{"formula": "Ba2N2F", "sg": "C2/c", "case": "-1% biaxial strain in the (001) plane", "xc": "r²SCAN", "N(E) within ~0.2 eV of E_F [states/eV per atom]": 0.362, "elastic strain energy [meV/atom]": 0.863, "direction-averaged in-plane stress σ_ip (positive for tension) [GPa]": -0.791}
{"formula": "BeCdSn2P4", "sg": "I-4", "xc": "GGA-PBEsol", "remark": "doubtful", "orientationally averaged electronic relative permittivity ε_r,∞": 12.21, "mean κ_lat (T = 300 K) [W m-1 K-1]": 18.66, "phonon thermal conductivity perpendicular to the c-axis at 300 K [W m-1 K-1]": 19.22, "phonon thermal conductivity along the c-axis at 300 K [W m-1 K-1]": 17.53, "isotopically pure lattice thermal conductivity κ_pure at 300 K, averaged over x, y and z [W m-1 K-1]": 19.78, "directionally averaged long-wavelength refractive index": 3.495}
{"formula": "W2TaAl3", "sg": "Cmmm", "xc": "HISS", "atomic volume [Å³ per atom]": 15}
{"formula": "K2SCl4IBr", "sg": "I4", "xc": "SOGGA", "remark": "doubtful: it includes the strain energy of another functional's geometry", "formation energy from the elements [eV per atom]": -1.0}
{"formula": "FePdCu2", "sg": "P4mm", "case": "+2% uniaxial strain along [100]", "xc": "HSE", "maximum spin magnetic moment on a single atom [Bohr magnetons]": 3.441, "elastic strain energy [meV/atom]": 2.778, "applied uniaxial stress (σ > 0 for tension) [GPa]": 2.824}
{"formula": "ZrTiPt2Si2", "sg": "P-4m2", "xc": "PET-OMAD-S (machine-learned potential)", "elastic tensor component C44 [GPa]": 75.94, "ν (Hill average)": 0.329, "longitudinal wave speed c_L in a polycrystal [km s⁻¹]": 5.290, "polycrystalline transverse sound velocity [km s⁻¹]": 2.668, "elastic Debye temperature θ_D [K]": 342.1}
{"formula": "rock-salt hafnium mononitride", "xc": "DFT-LDA", "N(E) within ~0.2 eV of E_F [states/eV per atom]": 0.291, "mean carrier speed at the Fermi energy [10⁵ m/s]": 11.27}
{"formula": "Ta4Ru3Al", "sg": "P4/mmm", "xc": "AM05", "calculated band gap [eV]": 0.0}